First-principles data

compound & system & method & remark & calculated band center of the lowest spin-minority impurity band in the band gap, measured from the valence band maximum [eV] & calculated onset of the lowest minority-spin impurity band in the gap relative to E_VBM [eV] & calculated lowest minority-spin in-gap IB top above the VBM [eV] & occupancy of the lowest minority-spin impurity band in the band gap [%] & Hg character of the lowest minority spin in-gap impurity band [%] & percentage of the lowest-energy minority-spin dopant-induced gap band residing on atoms next to mercury [%] \\
\hline
P63mc GaN containing 2.7×10²¹ cm⁻³ of Hg_Ga substitutional defects (6.25% of Ga sites) & periodically repeated neutral dopants, lattice constants fixed at the undoped r2SCAN values, no SOC & HSE06 on r2SCAN geometries & not checked against measurements; the valence band edge is ill-defined & 0.19 & -0.18 & 1.39 & 89 & 20 & 52 \\